{"compound": "orthorhombic Ca2Si (001) covered by rock-salt KI (100)", "method": "r²SCAN+rVV10 with HSE06 band edges", "valence band lineup (KI measured from Ca2Si) [eV]": -4.10, "conduction band lineup (KI measured from Ca2Si) [eV]": -0.0691}
{"compound": "P42/mnm TiO2(110) on P42/mnm GeO2(100), fit 3", "method": "r²SCAN+rVV10 with HSE06 band edges", "valence band lineup (TiO2 measured from GeO2) [eV]": 0.654, "conduction band lineup (TiO2 measured from GeO2) [eV]": 0.279}
{"compound": "cubic InP (110) covered by tetragonal ZrO2 (100)", "method": "r²SCAN+rVV10 with HSE06 band edges", "valence band lineup (ZrO2 measured from InP) [eV]": -3.36, "conduction band lineup (ZrO2 measured from InP) [eV]": 0.949}
{"compound": "cubic CaS (100) covered by tetragonal MgF2 (100)", "method": "r²SCAN+rVV10 with HSE06 band edges", "valence band lineup (MgF2 measured from CaS) [eV]": -5.68, "conduction band lineup (MgF2 measured from CaS) [eV]": 0.557}
{"compound": "cubic PbS (100) covered by cubic ScF3 (100)", "method": "r²SCAN+rVV10 with HSE06 band edges", "valence band lineup (ScF3 measured from PbS) [eV]": -5.27, "conduction band lineup (ScF3 measured from PbS) [eV]": 3.08}
{"compound": "Fm-3m NaI(100) on F-43m CdTe(110)", "method": "r²SCAN+rVV10 with HSE06 band edges", "valence band lineup (NaI measured from CdTe) [eV]": -1.28, "conduction band lineup (NaI measured from CdTe) [eV]": 1.90}
{"compound": "tetragonal SrHCl (001) covered by cubic NaF (100)", "method": "r²SCAN+rVV10 with HSE06 band edges", "valence band lineup (NaF measured from SrHCl) [eV]": -2.32, "conduction band lineup (NaF measured from SrHCl) [eV]": 1.48}
{"compound": "SnSe (100) (Pnma) covered by tetragonal KAlF4 (102)", "method": "r²SCAN+rVV10 with HSE06 band edges", "valence band lineup (KAlF4 measured from SnSe) [eV]": -5.90, "conduction band lineup (KAlF4 measured from SnSe) [eV]": 2.81}
{"compound": "R-3c Al2O3(0001) on Pnnm FeP2(010)", "method": "r²SCAN+rVV10 with HSE06 band edges", "valence band lineup (Al2O3 measured from FeP2) [eV]": -1.42, "conduction band lineup (Al2O3 measured from FeP2) [eV]": 5.16}
{"compound": "orthorhombic CsPbBr3 (010) covered by rhombohedral RbSmO2 (10-14)", "method": "r²SCAN+rVV10 with HSE06 band edges", "remark": "4f levels left out", "valence band lineup (RbSmO2 measured from CsPbBr3) [eV]": -0.434, "conduction band lineup (RbSmO2 measured from CsPbBr3) [eV]": 2.78}
{"compound": "orthorhombic LaYO3 (110) covered by hexagonal InGaO3 (0001)", "method": "r²SCAN+rVV10 with HSE06 band edges", "valence band lineup (InGaO3 measured from LaYO3) [eV]": -1.09, "conduction band lineup (InGaO3 measured from LaYO3) [eV]": -4.15}
{"compound": "cubic ZnSe (110) covered by cubic Lu2O3 (110)", "method": "r²SCAN+rVV10 with HSE06 band edges", "valence band lineup (Lu2O3 measured from ZnSe) [eV]": -1.38, "conduction band lineup (Lu2O3 measured from ZnSe) [eV]": 1.99}
{"compound": "hexagonal CuI (11-20) covered by fluorite CaF2 (111)", "method": "r²SCAN+rVV10 with HSE06 band edges", "valence band lineup (CaF2 measured from CuI) [eV]": -4.85, "conduction band lineup (CaF2 measured from CuI) [eV]": 2.05}
{"compound": "tetragonal BaSrTi2O6 (110) [perovskite (100)] covered by cubic BaSnO3 (100)", "method": "r²SCAN+rVV10 with HSE06 band edges", "valence band lineup (BaSnO3 measured from BaSrTi2O6) [eV]": -0.540, "conduction band lineup (BaSnO3 measured from BaSrTi2O6) [eV]": -1.26}
{"compound": "tetragonal AuI (001) covered by cubic MgS (100)", "method": "r²SCAN+rVV10 with HSE06 band edges", "valence band lineup (MgS measured from AuI) [eV]": -0.821, "conduction band lineup (MgS measured from AuI) [eV]": 0.912}
{"compound": "F-43m ZnS(110) on P-4m2 Si3Ge(112) [diamond structure (110)]", "method": "r²SCAN+rVV10 with HSE06 band edges", "valence band lineup (ZnS measured from Si3Ge) [eV]": -1.89, "conduction band lineup (ZnS measured from Si3Ge) [eV]": 0.692}
{"compound": "F-43m GaSb(110) on Fm-3m PbTe(100)", "method": "r²SCAN+rVV10 with HSE06 band edges", "valence band lineup (GaSb measured from PbTe) [eV]": 0.708, "conduction band lineup (GaSb measured from PbTe) [eV]": 0.937}
{"compound": "trigonal CaMg2As2 (0001) covered by monoclinic AlNbO4 (001)", "method": "r²SCAN+rVV10 with HSE06 band edges", "valence band lineup (AlNbO4 measured from CaMg2As2) [eV]": -4.52, "conduction band lineup (AlNbO4 measured from CaMg2As2) [eV]": -1.25}
{"compound": "orthorhombic Bi2TeO6 (110) covered by orthorhombic GdAlO3 (110)", "method": "r²SCAN+rVV10 with HSE06 band edges", "remark": "4f levels left out", "valence band lineup (GdAlO3 measured from Bi2TeO6) [eV]": -0.164, "conduction band lineup (GdAlO3 measured from Bi2TeO6) [eV]": 3.71}
{"compound": "orthorhombic V2MoO8 (100) covered by cubic BaO (100)", "method": "r²SCAN+rVV10 with HSE06 band edges", "valence band lineup (BaO measured from V2MoO8) [eV]": 0.558, "conduction band lineup (BaO measured from V2MoO8) [eV]": 1.84}
{"compound": "tetragonal BaO2 (001) covered by rock-salt KF (100), lattice match 2", "method": "r²SCAN+rVV10 with HSE06 band edges", "valence band lineup (KF measured from BaO2) [eV]": -3.02, "conduction band lineup (KF measured from BaO2) [eV]": 1.53}
{"compound": "α-SnWO4 (010) covered by rhombohedral CaCO3 (10-14), lattice match 3", "method": "r²SCAN+rVV10 with HSE06 band edges", "valence band lineup (CaCO3 measured from SnWO4) [eV]": -2.26, "conduction band lineup (CaCO3 measured from SnWO4) [eV]": 3.09}
{"compound": "orthorhombic Ba2PdF6 (100) covered by SiC (100) (F-43m)", "method": "r²SCAN+rVV10 with HSE06 band edges", "valence band lineup (SiC measured from Ba2PdF6) [eV]": 1.56, "conduction band lineup (SiC measured from Ba2PdF6) [eV]": -0.246}
{"compound": "C2/m Al2O3(100) on C2/m AlNbO4(001)", "method": "r²SCAN+rVV10 with HSE06 band edges", "valence band lineup (Al2O3 measured from AlNbO4) [eV]": 0.126, "conduction band lineup (Al2O3 measured from AlNbO4) [eV]": 1.65}
{"compound": "Fm-3m SrS(100) on F-43m TiNiSn(110), fit 2", "method": "r²SCAN+rVV10 with HSE06 band edges", "valence band lineup (SrS measured from TiNiSn) [eV]": -2.41, "conduction band lineup (SrS measured from TiNiSn) [eV]": 0.413}
{"compound": "rhombohedral La4Ti3O12 (10-14) covered by cubic SrTiO3 (100)", "method": "r²SCAN+rVV10 with HSE06 band edges", "valence band lineup (SrTiO3 measured from La4Ti3O12) [eV]": 0.0614, "conduction band lineup (SrTiO3 measured from La4Ti3O12) [eV]": -1.10}
{"compound": "trigonal Ge2Sb2Te5 (0001) covered by hexagonal CdSe (10-10)", "method": "r²SCAN+rVV10 with HSE06 band edges", "valence band lineup (CdSe measured from Ge2Sb2Te5) [eV]": -0.895, "conduction band lineup (CdSe measured from Ge2Sb2Te5) [eV]": 0.229}
{"compound": "zinc-blende AlSb (110) covered by tetragonal BaSrTi2O6 (100) [perovskite (110)]", "method": "r²SCAN+rVV10 with HSE06 band edges", "valence band lineup (BaSrTi2O6 measured from AlSb) [eV]": -3.08, "conduction band lineup (BaSrTi2O6 measured from AlSb) [eV]": -1.33}
{"compound": "L-Mg2NF (001) covered by cubic CaS (100)", "method": "r²SCAN+rVV10 with HSE06 band edges", "valence band lineup (CaS measured from Mg2NF) [eV]": -0.410, "conduction band lineup (CaS measured from Mg2NF) [eV]": -0.687}
{"compound": "tetragonal Si3Ge (110) [diamond structure (100)] covered by rock-salt KF (100)", "method": "r²SCAN+rVV10 with HSE06 band edges", "valence band lineup (KF measured from Si3Ge) [eV]": -6.60, "conduction band lineup (KF measured from Si3Ge) [eV]": 0.977}
{"compound": "rhombohedral NaScO2 (10-14) covered by cubic ScN (100)", "method": "r²SCAN+rVV10 with HSE06 band edges", "valence band lineup (ScN measured from NaScO2) [eV]": 2.79, "conduction band lineup (ScN measured from NaScO2) [eV]": -2.07}
{"compound": "trigonal B2O3 (10-11) covered by cubic RbCaF3 (110), lattice match 4", "method": "r²SCAN+rVV10 with HSE06 band edges", "valence band lineup (RbCaF3 measured from B2O3) [eV]": -1.19, "conduction band lineup (RbCaF3 measured from B2O3) [eV]": -0.984}